Calculated properties

[B2GP-PLYP-D3(BJ)//ωB97X-D3(BJ)] gas-phase dissociative electron attachment e⁻ + Te(NH2)(NHtBu) → Te(NH2) + NHtBu⁻ (remark: not checked against measurements): thermodynamic threshold energy at 0 K = 1.42 eV
[B2GP-PLYP-D3(BJ)//ωB97X-D3(BJ)] the gas-phase dissociative ionization e⁻ + Zr(OMe)4(PH3) → Zr(OMe)4 + PH3⁺ + 2 e⁻ (remark: not checked against measurements): thermodynamic threshold energy at 0 K = 9.84 eV
[CCSD(T)//ωB97X-D3(BJ)] the gas-phase ion-pair formation e⁻ + MoF5(SH) → MoF4(SH)⁺ + F⁻ + e⁻ (remark: not checked against measurements; some of this molecule's thresholds have a large triples correction): thermodynamic threshold energy at 0 K = 9.35 eV
[B2GP-PLYP-D3(BJ)//ωB97X-D3(BJ)] gas-phase ion-pair formation e⁻ + Co(CO)(NO)(py) → Co(CO)(py)⁺ + NO⁻ + e⁻, py: pyridine (remark: not checked against measurements): thermodynamic threshold energy at 0 K = 6.27 eV
[B2GP-PLYP-D3(BJ)//ωB97X-D3(BJ)] gas-phase dissociative electron attachment e⁻ + SnH3(hmds) → SnH2(hmds) + H⁻, hmds: bis(trimethylsilyl)amido (remark: not checked against measurements): thermodynamic threshold energy at 0 K = 2.54 eV
[PBE0-D3(BJ)//ωB97X-D3(BJ)] gas-phase ion-pair formation e⁻ + SbMe2(NiPr2) → SbMe(NiPr2)⁺ + CH3⁻ + e⁻ (remark: not checked against measurements): thermodynamic threshold energy at 0 K = 8.62 eV
[r2SCAN-D4//ωB97X-D3(BJ)] gas-phase dissociative electron attachment e⁻ + W(CO)5(PMe3) → W(CO)5⁻ + PMe3 (remark: not checked against measurements): thermodynamic threshold energy at 0 K = -0.09 eV
[PBE0-D3(BJ)//ωB97X-D3(BJ)] electron-impact dissociative ionization of gaseous PdF(hfac) to neutral PdF and a rearranged hfac⁺ cation, with 2 electrons leaving, hfac: hexafluoroacetylacetonato (remark: not checked against measurements): thermodynamic threshold energy at 0 K = 12.90 eV